Simulation summary

MnBi2Te4 [R-3m], neutral Bi-on-Te antisite (next to 3 Bi), 28-atom cell / PBE+D3(BJ) / mean outward shift of the defect site's first shell of neighbours: -0.090 Å / largest shift of a host atom: 0.095 Å
6R-TaS2 [R3m], neutral S vacancy (site 2 of 4), 24-atom cell / r²SCAN+rVV10 / mean outward shift of the defect site's first shell of neighbours: 0.187 Å / largest shift of a host atom: 0.469 Å
MoW3Te8 [Pm], neutral Te vacancy (site 3 of 8), 24-atom cell / PBE+D3(BJ) / mean outward shift of the defect site's first shell of neighbours: -0.061 Å / largest shift of a host atom: 0.276 Å
BiLiCl2Br2 [Cmmm, no. 65], neutral bromine antisite on the chlorine site (BrCl), 24-atom host supercell / PBE+D3(BJ) / mean outward shift of the defect site's first shell of neighbours: 0.132 Å / largest shift of a host atom: 0.156 Å
Al2GaPAs2 [Imm2, no. 44], neutral gallium vacancy (VGa), 30-atom host supercell / DFT (PBE) / mean outward shift of the defect site's first shell of neighbours: -0.071 Å / largest shift of a host atom: 0.146 Å
GaIn3As2Sb2 [P-4m2, no. 115], neutral indium vacancy (VIn) (next to 4 As), 32-atom host supercell / DFT (PBE) / mean outward shift of the defect site's first shell of neighbours: -0.303 Å / largest shift of a host atom: 0.313 Å
wurtzite BN, neutral boron vacancy (VB), 36-atom host supercell / DFT (PBEsol) / mean outward shift of the defect site's first shell of neighbours: 0.146 Å / largest shift of a host atom: 0.149 Å
Hf2TiN3 [P-3m1], neutral N vacancy (next to 3 Hf and 3 Ti), 24-atom cell / DFT (PBEsol) / mean outward shift of the defect site's first shell of neighbours: 0.052 Å / largest shift of a host atom: 0.083 Å
NbTaCu6Te8 [P-42m, no. 111], neutral copper vacancy (VCu) (site 1 of 3), 32-atom host supercell / DFT (PBEsol) / mean outward shift of the defect site's first shell of neighbours: -0.057 Å / largest shift of a host atom: 0.061 Å
Sb2STe2 [R3m], neutral Te vacancy (3-fold site), 35-atom cell / PBE+D3(BJ) / mean outward shift of the defect site's first shell of neighbours: -0.114 Å / largest shift of a host atom: 0.183 Å
ordered W0.5Mo0.5Al5 [P312, no. 149], neutral aluminum vacancy (VAl) (site 4 of 5), 36-atom host supercell / DFT (PBEsol) / mean outward shift of the defect site's first shell of neighbours: -0.025 Å / largest shift of a host atom: 0.137 Å
NbTaCN [P3m1, no. 156], neutral tantalum antisite on the niobium site (TaNb), 36-atom host supercell / DFT (PBEsol) / mean outward shift of the defect site's first shell of neighbours: -0.007 Å / largest shift of a host atom: 0.071 Å
FeMg3B8 [Cmmm, no. 65], neutral magnesium vacancy (VMg) (site 1 of 2), 24-atom host supercell / DFT (PBE) / mean outward shift of the defect site's first shell of neighbours: 0.047 Å / largest shift of a host atom: 0.119 Å
Nb3C2I [P-3m1, no. 164], neutral carbon vacancy (VC), 24-atom host supercell / DFT (PBEsol) / mean outward shift of the defect site's first shell of neighbours: 0.029 Å / largest shift of a host atom: 0.101 Å
HfPtSi [Pnma], neutral Pt-on-Si antisite, 24-atom cell / DFT (PBE) / mean outward shift of the defect site's first shell of neighbours: 0.046 Å / largest shift of a host atom: 0.205 Å
ordered Sc0.6In0.4N [C2/m, no. 12], neutral scandium antisite on the indium site (ScIn), 30-atom host supercell / DFT (PBE) / mean outward shift of the defect site's first shell of neighbours: -0.053 Å / largest shift of a host atom: 0.088 Å
SiO2 [Cm, no. 8], neutral oxygen vacancy (VO) (site 8 of 14), 36-atom host supercell / DFT (PBE) / mean outward shift of the defect site's first shell of neighbours: -0.349 Å / largest shift of a host atom: 0.392 Å
Ge2SiN4 [I-42d, no. 122], neutral nitrogen vacancy (VN), 28-atom host supercell / DFT (PBEsol) / mean outward shift of the defect site's first shell of neighbours: -0.080 Å / largest shift of a host atom: 0.135 Å
ZrBe5 [P6/mmm, no. 191], neutral beryllium vacancy (VBe) (8-fold site), 54-atom host supercell / r2SCAN meta-GGA / mean outward shift of the defect site's first shell of neighbours: 0.030 Å / largest shift of a host atom: 0.078 Å
CaF2 [I4/mmm], neutral F vacancy, under +1% of biaxial strain in the (001) plane, 24-atom cell / DFT (PBE) / mean outward shift of the defect site's first shell of neighbours: 0.021 Å / largest shift of a host atom: 0.032 Å
NbFeBa2O6 [P4/mmm, no. 123], neutral oxygen vacancy (VO) (next to 2 Nb), 30-atom host supercell / DFT (PBEsol) (remark: not the ground state) / mean outward shift of the defect site's first shell of neighbours: 0.143 Å / largest shift of a host atom: 0.278 Å
Sn4Ge4Se7Te [Pm], neutral Sn vacancy (site 4 of 4), 32-atom cell / rVV10 / mean outward shift of the defect site's first shell of neighbours: 0.435 Å / largest shift of a host atom: 1.037 Å
HfSi3O8 [P2, no. 3], neutral oxygen vacancy (VO) (site 2 of 4), 24-atom host supercell / DFT (PBE) / mean outward shift of the defect site's first shell of neighbours: -0.152 Å / largest shift of a host atom: 0.569 Å
Ga3B2As5 [Cm, no. 8], neutral boron antisite on the arsenic site (BAs) (site 4 of 5), 30-atom host supercell / DFT (PBEsol) / mean outward shift of the defect site's first shell of neighbours: -0.298 Å / largest shift of a host atom: 0.313 Å